DFT results

1. Ga5N2P2As (Imm2, orthorhombic): LDA volume 16.3 Å³/atom
2. MnPt5 (Cmmm): HSE volume 15.1 Å³/atom